Computed values

When a primary O recoil in Al2O3 (corundum structure, bonded to 4 Al, 190-atom cell at 0 K, kicked along [-0.23 1 -0.77 0.51], 55° from pointing at a bonded neighbour, on a line that passes 0.7 Å from the O atom 2.6 Å ahead, one trajectory after a recoil of 39.1 eV) is calculated with r²SCAN molecular dynamics, the potential energy relative to the perfect crystal at 27.37 fs is 25.42 eV, the potential energy relative to the perfect crystal at 42.4 fs is 26.74 eV, the potential energy relative to the perfect crystal at 62.84 fs is 28.00 eV, the potential energy relative to the perfect crystal at 92.33 fs is 24.91 eV, the potential energy relative to the perfect crystal at 138.94 fs is 22.40 eV and the potential energy relative to the perfect crystal at 208.87 fs is 21.29 eV.